Simulation summary

We ran r2SCAN+rVV10 on rhombohedral Mg3Si2Te6(0001) surface [R-3, No. 148] and found that its surface energy is 0.40 J/m2.
We ran r²SCAN on monoclinic MgAu2O4(302) surface [P2_1/c, No. 14] and found that its surface energy is 1.02 J/m2.
We ran r²SCAN on cubic K2RuSnH6(331) surface [Fm-3m, No. 225] (remark: perhaps lowered by a distortion) and found that its surface energy is 0.30 J/m2.
We ran r²SCAN on tetragonal BaPr2Te2F4(110) surface [I4/mmm, No. 139] and found that its surface energy is 0.40 J/m2.
When trigonal CaMg2P2(01-12) surface [P-3m1, No. 164] is calculated with r²SCAN, the surface energy is 0.88 J/m2.
We ran r²SCAN on orthorhombic Fe5CoB2(010) surface [Pmn2_1, No. 31] and found that its surface energy is 2.85 J/m2.
When tetragonal BePdSe2(100) surface [P-4m2, No. 115] is calculated with r²SCAN, the surface energy is 0.78 J/m2.
When tetragonal tungsten oxide tetrafluoride(100) surface [I4, No. 79] is calculated with r2SCAN+rVV10, the surface energy is 0.17 J/m2.
When orthorhombic LiPtRhO4(101) surface [Imma, No. 74] is calculated with r²SCAN, the surface energy is 1.55 J/m2.
When cubic Hg2Sn17(211) surface [Fd-3m, No. 227] is calculated with r2SCAN+rVV10, the surface energy is 0.66 J/m2.
When orthorhombic ordered ZnTe0.75S0.25(100) surface [Pmc2_1, No. 26] is calculated with r²SCAN, the surface energy is 0.29 J/m2.
We ran r²SCAN on triclinic Zn8Si18O41(BO3)2(100) surface [P1, No. 1] and found that its surface energy is 0.88 J/m2.
We ran r²SCAN on the (0001) surface of KBeSb [P63/mmc] (remark: may be polar) and found that its surface energy is 0.81 J/m2.
We ran r²SCAN on rhombohedral FeRu3Si4(01-15) surface [R-3m, No. 166] (nonmagnetic calculation) and found that its surface energy is 1.91 J/m2.
We ran r²SCAN on hexagonal Nb4SiC3(10-10) surface [P6_3/mmc, No. 194] and found that its surface energy is 1.99 J/m2.
When the (130) surface of PoSe3 [Cmcm] is calculated with r2SCAN+rVV10, the surface energy is 0.29 J/m2.
When the (0001) surface of Ge3NbN5 [P-3m1] is calculated with r²SCAN, the surface energy is 0.07 J/m2.
We ran r²SCAN on the (100) surface of Na3YBr6 [P21/c] and found that its surface energy is 0.20 J/m2.
When the (21-30) surface of W2ReC3 [P-62c] is calculated with r²SCAN, the surface energy is 3.78 J/m2.
When the (100) surface of NaNbSiO5 [P21/c] is calculated with r2SCAN+rVV10, the surface energy is 1.23 J/m2.
We ran r2SCAN+rVV10 on orthorhombic Na2PdSe2(001) surface [Cmc2_1, No. 36] and found that its surface energy is 0.34 J/m2.
When triclinic CeHf3O8(11-2) surface [P-1, No. 2] is calculated with r²SCAN, the surface energy is 1.05 J/m2.
When triclinic Al4GeSe3S(100) surface [P1, No. 1] is calculated with r2SCAN+rVV10, the surface energy is 0.65 J/m2.
We ran r2SCAN+rVV10 on monoclinic ordered Cs2.5Rb0.5InBiAs(114) surface [C2, No. 5] (remark: perhaps lowered by a distortion) and found that its surface energy is 0.26 J/m2.
When rhombohedral LiCr(CO3)2(0001) surface [R-3, No. 148] is calculated with r2SCAN+U (remark: may be polar), the surface energy is 1.10 J/m2.
When the (001) surface of KAuS [Ccc2] is calculated with r²SCAN (remark: may be polar), the surface energy is 0.31 J/m2.
We ran r2SCAN+rVV10 on the (010) surface of PbYBiZrO6 [P2/c] and found that its surface energy is 0.20 J/m2.
When tetragonal CuAlSi2As4(103) surface [P-42c, No. 112] is calculated with r²SCAN, the surface energy is 0.83 J/m2.
When the (010) surface of TlAgTe [Pnma] is calculated with r2SCAN+rVV10, the surface energy is 0.44 J/m2.
When rhombohedral aluminum trichloride(20-25) surface [R-3c, No. 167] is calculated with r²SCAN (remark: perhaps lowered by a distortion), the surface energy is 0.14 J/m2.
When cubic LiNi2Si(111) surface [Fm-3m, No. 225] (nonmagnetic calculation) is calculated with r²SCAN, the surface energy is 1.50 J/m2.
We ran r2SCAN+rVV10 on rhombohedral bismuth indate(11-20) surface [R3c, No. 161] and found that its surface energy is 1.20 J/m2.